Calculated properties

Task: estimate the hybrid DFT (HSE06) result for L12 PtAu3 in Pm-3m.
Answer: mean density of states in a window of roughly ±0.2 eV centred on EF 0.339 states/eV per atom and mean carrier speed at the Fermi energy 9.075 10⁵ m/s

Q: What does DFT (r2SCAN) give for the La-Au-Zn-Ga compound LaAuZnGa₂ in I-4m2, no. 119 (in the unit cell of LaCuZnGa₂)?
A: The mean density of states in a window of roughly ±0.2 eV centred on EF is 0.325 states/eV per atom, the free-carrier plasma energy averaged over all directions is 5.707 eV, the basal-plane Drude plasma energy ħω_p is 5.460 eV, the intraband plasma energy for polarisation parallel to the c axis is 6.173 eV, the orientationally averaged ρλ figure of merit is 13.40 10⁻¹⁶ Ω m² and the basal-plane resistivity scaling figure of merit (ρ0λ) is 14.87 10⁻¹⁶ Ω m².

Q: What does optB88-vdW give for the W-Mo compound WMo₂ in P-1, no. 2 ((010) biaxial strain, ε = +3%)?
A: The mean density of states in a window of roughly ±0.2 eV centred on EF is 0.622 states/eV per atom.

Task: estimate the r2SCAN+SOC result for the hafnium zinc nitride Hf₂ZnN in P6₃/mmc, no. 194.
Answer: mean density of states in a window of roughly ±0.2 eV centred on EF 0.364 states/eV per atom

Task: estimate the hybrid DFT (HSE06) result for the Ta-Au compound Ta₄Au in Fmmm, no. 69 ((010) biaxial strain, ε = -2%).
Answer: mean density of states in a window of roughly ±0.2 eV centred on EF 0.699 states/eV per atom, elastic strain energy 14.99 meV per atom and mean in-plane stress σ∥ (positive = tensile) -6.943 GPa

Q: What does optB88-vdW give for the aluminum tantalum germanide AlTaGe in P4/nmm, no. 129?
A: The mean density of states in a window of roughly ±0.2 eV centred on EF is 0.418 states/eV per atom.

Q: What does DFT (r2SCAN) give for NbIr in P4/mmm (+1.6% biaxial strain in the (110) plane)?
A: The mean density of states in a window of roughly ±0.2 eV centred on EF is 0.798 states/eV per atom, the mean carrier speed at the Fermi energy is 6.351 10⁵ m/s, the elastic strain energy is 7.350 meV per atom and the mean in-plane stress σ∥ (positive = tensile) is 4.262 GPa.

Q: What does DFT (LDA) give for the Y-Zr-Al compound Y₂ZrAl₆ in P6/mmm, no. 191?
A: The mean density of states in a window of roughly ±0.2 eV centred on EF is 0.334 states/eV per atom.

Task: estimate the SCAN result for WNbSi₂C₄ in P3m1, no. 156.
Answer: mean density of states in a window of roughly ±0.2 eV centred on EF 0.323 states/eV per atom

Task: estimate the HSE03 result for MoNiAl2 in Fm-3m (+3% biaxial strain in the (001) plane, other dimensions held).
Answer: mean density of states in a window of roughly ±0.2 eV centred on EF 0.745 states/eV per atom, mean carrier speed at the Fermi energy 4.536 10⁵ m/s and mean in-plane stress σ∥ (positive = tensile) 9.909 GPa

Task: estimate the DFT (PBEsol) result for the niobium tungsten tantalum carbide Nb₂WTaC₄ in Cm, no. 8.
Answer: mean density of states in a window of roughly ±0.2 eV centred on EF 0.645 states/eV per atom, G_Hill 161.8 GPa, isotropic Young's modulus in the Voigt–Reuss–Hill (VRH) scheme 415.0 GPa, Hill-averaged Poisson ratio 0.282, polycrystalline P-wave velocity 6.888 km/s and transverse wave speed cT in a polycrystalline solid 3.794 km/s

Q: What does SOGGA give for the barium strontium platinum germanide BaSrPt₂Ge₆ in Amm2, no. 38 (-1.5% strain along the [001] axis, no transverse cell relaxation)?
A: The mean density of states in a window of roughly ±0.2 eV centred on EF is 0.316 states/eV per atom.